First-principles data

A Zn atom (bonded to 5 O; to 6 O without the defect; 3.41 Å from the defect) at interstitial H (charge -1; as a hydroxyl; nearest metals Zn at 2.2 Å, Zn at 2.4 Å, Zn at 2.5 Å, Zn at 2.5 Å and Zn at 2.6 Å) in non-crystalline In-Zn oxide of metal composition In:Zn = 1:2 was studied in r2SCAN (remark: such values missed their lab check; a learned potential made the glass; it may ionize in a larger cell; metals trap two of the electrons, and in HSE06 such forms are almost never as stable as charge +1; includes a lasting rearrangement of the glass), where its ⁶⁷Zn quadrupole coupling constant (C_Q) equals 18.2 MHz and its quadrupolar asymmetry parameter η_Q equals 0.86.
Within PBEsol on HSE06 geometries, a pair made of Al-site B and Al-site Ca in wurtzite AlN (space group P6_3mc, hexagonal) (charge +1, spin 1, about C1 symmetry, nucleus: N with 3 Al at 1.88 to 1.95 Å and 1 Ca at 2.92 Å, with the most spin) is found to have an a_iso(¹⁴N) of 8.91 MHz, a ¹⁴N dipolar HFCC A_dip (A∥ = A_iso + 2A_dip) of 14.8 MHz, an e²Qq/h (¹⁴N) of 4.39 MHz and a spin density integrated over the atom's Voronoi cell of 0.690 electrons.
P ingress at the Si-terminated (10-12) face of NbSi2 (1.0 P atoms/nm², from its most stable site on the surface to that up to 2.15 Å deep) was studied in BEEF-vdW + harmonic transition-state theory on rescaled rev-vdW-DF2 geometries and vibrations (remark: not checked against measurements; the saddle leads to a state with a displaced host atom), where its base-10 logarithm of the rate constant in s⁻¹ at 200 °C equals -26.5, its base-10 logarithm of the rate constant in s⁻¹ at 300 °C equals -19.7 and its base-10 logarithm of the rate constant in s⁻¹ at 400 °C equals -14.9.
Within LAK on r2SCAN geometries, an O atom (bonded to 1 In and 2 Ga; 3.84 Å from the defect) at an O vacancy (charge +2; the missing O was bonded to 2 Ga and 1 Zn; nearest metals Ga at 1.9 Å, Zn at 2.1 Å, Ga at 2.6 Å, Ga at 3.4 Å and Ga at 3.4 Å) in amorphous multicomponent oxide with In, Ga and Zn cations in a mole ratio of 1:4:1 (remark: such values missed their lab check; a learned potential made the glass; includes a lasting rearrangement of the glass; the sign means little, as η is near 1) is found to have an electric quadrupole coupling constant C_Q of the O-17 nucleus of -2.32 MHz.